Computed values

[r²SCAN] Cs2 O6 Pt1 Se2 in C2/m, No. 12: n(Cs 5p) per atom summed over filled states = 6.0, occupied Cs 5p band centre relative to the VBM = -7.93 eV, n(Pt 5d) per atom summed over filled states = 8.3, occupied Pt 5d band centre relative to the VBM = -1.54 eV, n(Se 4p) per atom summed over filled states = 2.2, occupied Se 4p band centre relative to the VBM = -5.80 eV
[HSE] Ag1 Cl8 H2 Pb1 in P1̄, No. 2: computed smallest direct gap = 1.71 eV, computed electronic band gap Eg with SOC included = 1.69 eV
[r²SCAN] Al2 Cr1 Pd1 in P4/mmm, No. 123: enthalpy of formation = -0.50 eV/atom
[HSE] F12 K1 Rh3 Tl2 in R3̄m, No. 166: computed bandgap energy = 3.22 eV